We ran DFT (LDA) on a free-standing 2D crystal of Zr3S3Se2Te (Cm, monoclinic) (2L) (remark: doubtful) and found that its workfunction is 5.28 eV.
We ran DFT-PBEsol on IrRh2(0 0 1) surface (I41/amd, tetragonal) (17.1 Å thick layer) and found that its workfunction is 5.47 eV.